Calculated properties

| Compound | Symmetry | Case | Theory | Remark | Result |
|---|---|---|---|---|---|
| amorphous InGaZnO4 | - | O atom (bonded to 1 In, 1 Ga and 2 Zn; 3.08 Å from the defect) at interstitial H (charge -1; as H on metal; nearest metals Zn at 1.7 Å, Zn at 1.8 Å, Ga at 3.0 Å, Ga at 3.0 Å and Zn at 3.2 Å) | LAK on r2SCAN geometries | such values missed their lab check; a learned potential made the glass; usually not the lowest form at this charge; the sign means little, as η is near 1 | ¹⁷O C_Q -2.59 MHz |
| Mo | Im-3m | - | RPBE | not checked against measurements | Drude plasma frequency squared, (ħω_p,D)² 70.3 eV² |
| Y–Ti co-doped polar o-phase HfO2 (Pca2_1) with Y on 6.25% and Ti on 3.12% of cation sites, compensated by vacancies on 1.56% of O sites | - | fully relaxed (zero stress), one Hf29Y2TiO63 SQS realization, single ferroelectric domain, Voigt axes 1 ∥ long lattice vector and 3 ∥ P counted from fluorite | DFT-PBEsol | not checked against measurements | elastic stiffness C11 368 GPa; elastic stiffness C22 380 GPa; elastic stiffness C33 383 GPa; elastic stiffness C23 130 GPa; elastic stiffness C13 118 GPa; elastic stiffness C12 147 GPa |
| acetylacetone (enol) adsorbed on hydroxylated β-Ga2O3(010), with 5.8 terminal OH and 5.8 bridging OH per nm² | - | undissociated, 0.73 molecules/nm² | r2SCAN+rVV10 | at best metastable, as a reacted form is lower in r2SCAN+rVV10 | slab deformation energy 0.31 eV; ΔE_def of the adsorbate 0.10 eV; ΔE_int of the deformed adsorbate and slab -1.61 eV; nonlocal dispersion contribution to the adsorption energy -0.49 eV |
| IrF6* + H* → IrF5* + HF* on Ir(211) | - | - | harmonic transition-state theory on r2SCAN+rVV10//rev-vdW-DF2 | the same calculation in rev-vdW-DF2 missed its lab check on barriers; only an estimate, as no saddle converged | log10 k_fwd (s⁻¹ per site, unit coverages) at 200 °C 2.8; log10 k_fwd (s⁻¹ per site, unit coverages) at 300 °C 4.8; log10 k_fwd (s⁻¹ per site, unit coverages) at 400 °C 6.3; log10 of the backward rate constant in site⁻¹ s⁻¹ at 300 °C and unit coverages -3.1 |
| HF2⁻-induced splitting of In(OH)F(H2O)-OIn(OH)2(H2O) (In2O3 model cluster) at its In–O bond under aqueous conditions | - | 1 M etchant, 3 more waters treated explicitly, bond from the metal to the incoming group forms first | LC-ωPBE-D3(BJ)/SMD//B3LYP-D4 | this method missed its lab check; the change with temperature is unreliable; rough, as its top isn't a saddle; the metal has fewer neighbors than in many solids, so may react far more easily than its film; the metal may hold too few waters; ωB97M-V's barriers on metals are below measured ones; forms with a further bridge, which can be much lower, were left out | log10 k (Eyring, per bond, k in s⁻¹, 80 °C, 1 M etchant) 6.6 |
| gas-phase reaction SnH2Cl⁻ → SnHCl + H⁻ | - | - | ωB97M-V//ωB97X-D3(BJ) | not checked against measurements | ΔE of dissociation at 0 K 3.38 eV |
| the second transition state in the aqueous cleavage of the Si-O bond of Si(OH)F2-OSiH3 (a cluster model of SiO2) by HF2⁻ | - | 4 further explicit waters, etchant at 1 mol/L, associative path; at this point: Si-F forms and H transfer | ωB97M-V/SMD//B3LYP-D4 | - | Si–O(leaving group) Wiberg bond index 0.62; IAO charge on the central Si atom 1.96 e; q_IAO(leaving O) -1.04 e; forming-bond Si–F Wiberg index 0.17 |
| SnO2 (P42/mnm) with Bi on 6.25% of the Sn sites (1.7×10²¹ cm⁻³) | - | periodic array of neutral dopants, at the undoped r2SCAN lattice, no spin-orbit coupling | LAK on r2SCAN geometries | not checked against measurements; its carriers are neither clearly free nor bound | theoretical mean energy of the minority-spin in-gap impurity band above the valence band maximum 2.15 eV; theoretical minority-spin in-gap impurity band minimum (energy above the VBM) 1.48 eV; theoretical in-gap impurity band (IB) upper edge for minority spin (VBM = 0) 2.33 eV; occupancy of the minority-spin in-gap impurity band 1 %; degree of localisation on Bi of the minority-spin impurity band in the gap 31 %; fraction of the minority-spin in-gap impurity band localized on the nearest neighbors of Bi 45 % |
| W((CH3)3CN)2(CH3NCH2)(N(CH3)2) adsorbed on W(110) | - | - | optB88-vdW//rev-vdW-DF2 | the same calculation in rev-vdW-DF2 missed its lab check | formation energy referenced to solid W and gas-phase CH4, NH3 and H2 4.83 eV |
| reaction H2* → 2 H* on Si-terminated C49-TiSi2(021) (axes a < c < b) | - | - | RPBE//rev-vdW-DF2 | DFT didn't follow the whole path | E_a from the adsorbed reactant 0.27 eV; E_TS relative to the gas-phase reactant 0.27 eV |
| bixbyite In2O3(111) with a bridging hydroxyl coverage of 3.4 OH/nm² | - | reaction O-H* + SiMe3(NMe2) → O-SiMe3* + HNMe2 (first ligand exchange), 1.78 nm² supercell | r2SCAN+rVV10 | this method missed its lab check on barriers; a lower path may exist; the saddle may be that of another motion | activation barrier from the adsorbed state 0.74 eV; transition-state energy relative to the separated reactants -0.22 eV; reverse barrier height with respect to the products in their adsorbed state 0.55 eV; overall barrier height, largest energy difference between any state and a later, higher one, counting desorption 0.74 eV |
| clean TiN (100) facet | - | reaction RuO4 → RuO3* + O* at a full inhibitor layer of isopropanol (bound by iPrOH → C3H7O* + ½ H2; 5.0 per nm²), less one molecule per cell,, surface cell area 1.78 nm² | r2SCAN+rVV10 | not checked against measurements; its electronic state is in doubt; other bonds change too | ΔE_r for forming the adsorbed products from the non-interacting reactants -8.40 eV |
| H abstraction from Si2H6* forming SiH3SiH2* and H* on Rh(111) functionalized with 1.9 acac per nm² | - | 1.57 nm² cell, acac: acetylacetonate | RPBE//rev-vdW-DF2 | an adsorbed state may be short-lived; only a state on top of the layer, and a chemisorbed one may have been missed; it may split as it lands; the saddle is mainly another motion than the bond's breaking; the reactant is unbound in this method, so this means little | E_a from the adsorbed reactant 0.98 eV |
| added Cu atom in a-Zn2SiO4 | - | q = +2, E_F = E_g/2 above the VBM, average of the lowest-energy sites of all cells | DFT-r2SCAN | not checked against measurements; a learned potential made the glass | solution energy referenced to bulk Cu 0.64 eV; formation energy with μ_Cu set to the energy of an isolated Cu atom -3.26 eV |
| the reaction SiH2CH2CHCH2* → SiHCH2CHCH2* + H* on Ni-terminated δ-Ni2Si(100) (axes b < a < c) | - | - | rev-vdW-DF2 | this method missed its lab check; the top lies below the separated reactants or products | E_a from the adsorbed reactant 0.40 eV |
| a 3-layer stack of MoS2 in AbA CaC AbA stacking | - | sites lettered from the bottom, anions in capitals, doped by two symmetric gates, carriers at 300 K, atoms held fixed, steps are vacuum above minus below, each extrapolated to the plane midway between the outermost atoms | r2SCAN+rVV10 | this method missed its lab check | electrostatic potential difference across the stack at an electron concentration of 3×10¹³ cm⁻² 0.0 mV |
| La-substituted polar orthorhombic Hf0.75Zr0.25O2 with La on 12.5% of cation sites and 3.12% of the O sites vacant to compensate it | - | fully relaxed, single Hf21Zr7La4O62 SQS | DFT (LDA) | not checked against measurements; uncertain, as one strain is very soft | K_VRH 211 GPa; modulus of rigidity (Hill average) 87 GPa |
| elementary step CH3CCH* + * → CH2CCH* + H* on θ-CuAl2(001) with Al termination | - | - | harmonic transition-state theory on optB88-vdW//rev-vdW-DF2 | the same calculation in rev-vdW-DF2 missed its lab check on barriers | log10 of the forward rate constant in s⁻¹ at 200 °C 2.1; log10 of the forward rate constant in s⁻¹ at 300 °C 3.8; log10 of the forward rate constant in s⁻¹ at 400 °C 5.1; log10 of the backward rate constant in site⁻¹ s⁻¹ at 300 °C and unit coverages 4.5; log10 of the probability of reaction per surface impingement from the gas at 300 °C 0.0 |
| gaseous MoF2Cl⁻ | - | quintet, anion of: chlorodifluoromolybdenum | ωB97X-D3(BJ) | - | ZPVE 0.106 eV |
| a 3-layer stack of α-In2Se3 (fourfold side down) in AbBcA BcCaB CaAbC stacking | - | sites lettered from the bottom, anions in capitals | DFT (LDA) | not checked against measurements; rough, as the gap is nearly or fully closed | electrostatic potential jump from the vacuum below to the vacuum above -2503.0 mV; out-of-plane polarization P_2D (positive upward) -22.162 pC/m |
| a-Al2O3 (7.2 OH/nm²) | - | reaction O-H* + Ru(cymene)(chd) → O-Ru(chd)(cymene·H)* (Ru(cymene)(chd) = (1,3-cyclohexadiene)(p-cymene)ruthenium), surface cell area 1.11 nm², p = 10 Pa | transition-state theory on r2SCAN+rVV10 | this method missed its lab check on sticking probabilities; a lower path may exist; an approximate top, which may be no true saddle; crowded by its periodic images; includes a surface proton's move; one patch of a glass that a learned potential made; the product can fall back, so it assumes a further step that takes 1 s; the slab has a lower form | log10 of the site-normalised net rate (s⁻¹) at 150 °C, parallel reactions not considered -16.3; log10 of the site-normalised net rate (s⁻¹) at 250 °C, parallel reactions not considered -16.1; log10 of the site-normalised net rate (s⁻¹) at 350 °C, parallel reactions not considered -16.1; log10 of the site-normalised net rate (s⁻¹) at 450 °C, parallel reactions not considered -16.0 |
| Re (0001) surface, no adsorbates | - | etch step HCl(g) → Cl (on 3 Re) + H (on 3 Re) (HCl breaking its H-Cl bond), 1.05 nm² supercell | r2SCAN+rVV10 | the saddle may be that of another motion | Bader charge of the reacting Cl at the TS -0.32 e; Bader charge of the reacting H at the TS 0.31 e |
| tetragonal (P42/nmc) ZrO2 with Gd on 6.25% of the cation sites, Ti on 3.12% of the cation sites and compensating vacancies on 1.56% of the O sites | - | stress-free, one quasi-random Zr29Gd2TiO63 cell | DFT-PBEsol | the same calculation in r2SCAN+rVV10 missed its lab check | one third of the trace of the static dielectric tensor at fixed strain 40.6; smallest principal component of the clamped static dielectric tensor 23.5; intermediate principal component of the static permittivity tensor (clamped) 45.1; maximum principal value of the clamped static dielectric tensor (constant strain) 53.2 |